Crystal & Case & Functional & Remark & Result \\
\hline
sliding α-In$_{2}$Se$_{3}$ vdW bilayer (outer cation planes fourfold coordinated, initial stacking AbBcA BaCcB, final stacking AbBcA CbAaC) & anion sites in capitals, lowest plane first, at a biaxial strain of +1% & LDA & not checked against measurements; a change to the β form may be easier than sliding & interlayer slip barrier 27.11 meV per unit cell; lateral sliding barrier divided by the in-plane cell area 1.936 meV/Å² \\
stack of two antiparallel HfSe$_{2}$ monolayers slipping from the AbC AcB to the AbC BaC stacking sequence & vertical pressure P$_{z}$ = 8 GPa, site labels in bottom-up order, uppercase anions & rev-vdW-DF2 & not checked against measurements; sensitive to the choice of valence shells & interlayer slip barrier 60.49 meV per unit cell; lateral sliding barrier divided by the in-plane cell area 5.010 meV/Å²; peak interlayer shear stress τ$_{max}$ 1161 MPa \\
bilayer of α-In2Se3-type Ga2S3 (fourfold side down) on α-In2Se3-type Ga2S3 (fourfold side up) sliding from AcBbA BaAcB to AcBbA CbBaC stacking & bottom-up stacking notation, uppercase anions & r2SCAN+rVV10 & not checked against measurements; a change to the β form may be easier than sliding & sliding barrier (out of AcBbA BaAcB stacking) 15.01 meV per unit cell; sliding barrier per area (out of AcBbA BaAcB stacking) 1.343 meV/Å²; sliding barrier (out of AcBbA CbBaC stacking) 13.29 meV per unit cell \\
stack of two antiparallel ZrSe$_{2}$ monolayers slipping from the AbC AcB to the AbC BaC stacking sequence & vertical pressure P$_{z}$ = 1 GPa, site labels in bottom-up order, uppercase anions & optB86b-vdW & not checked against measurements; sensitive to the choice of valence shells & interlayer slip barrier 19.03 meV per unit cell; lateral sliding barrier divided by the in-plane cell area 1.552 meV/Å²; peak interlayer shear stress τ$_{max}$ 358 MPa \\
antiparallel bilayer of ZrSe2 on GaSe sliding from AbbA BaC to AbbA CbA stacking & site order bottom to top, uppercase = anion, coherently strained layers & r2SCAN+rVV10 & not checked against measurements & sliding barrier (out of AbbA CbA stacking) 23.05 meV per unit cell; sliding barrier per area (out of AbbA CbA stacking) 1.873 meV/Å²; sliding barrier (out of AbbA BaC stacking) 7.49 meV per unit cell \\
antiparallel bilayer of ZrS2 on GaSe sliding from AbbA BaC to AbbA CbA stacking & site order bottom to top, uppercase = anion, coherently strained layers & r2SCAN+rVV10 & not checked against measurements & sliding barrier (out of AbbA CbA stacking) 19.31 meV per unit cell; sliding barrier per area (out of AbbA CbA stacking) 1.616 meV/Å²; sliding barrier (out of AbbA BaC stacking) 8.15 meV per unit cell \\
bilayer of α-In2Se3-type Ga2Se3 (fourfold side up) on α-In2Se3-type Ga2Se3 (fourfold side down) sliding from AbBcA BcAaB to AbBcA CaBbC stacking & bottom-up stacking notation, uppercase anions & LDA & not checked against measurements; a change to the β form may be easier than sliding & sliding barrier (out of AbBcA BcAaB stacking) 29.29 meV per unit cell; sliding barrier per area (out of AbBcA BcAaB stacking) 2.424 meV/Å²; sliding barrier (out of AbBcA CaBbC stacking) 10.40 meV per unit cell \\
stack of two antiparallel PtSe$_{2}$ monolayers slipping from the AbC AcB to the AbC BaC stacking sequence & vertical pressure P$_{z}$ = 4 GPa, site labels in bottom-up order, uppercase anions & optB86b-vdW & not checked against measurements; sensitive to the choice of valence shells & interlayer slip barrier 67.45 meV per unit cell; lateral sliding barrier divided by the in-plane cell area 5.659 meV/Å²; peak interlayer shear stress τ$_{max}$ 1315 MPa \\
parallel bilayer MoS$_{2}$ on the sliding pathway with initial state AbA BcB and final state AbA CaC & vertical pressure P$_{z}$ = 2 GPa, site labels in bottom-up order, uppercase anions & rev-vdW-DF2 & not checked against measurements; sensitive to the choice of valence shells & interlayer slip barrier 28.26 meV per unit cell; lateral sliding barrier divided by the in-plane cell area 3.262 meV/Å²; peak interlayer shear stress τ$_{max}$ 900 MPa \\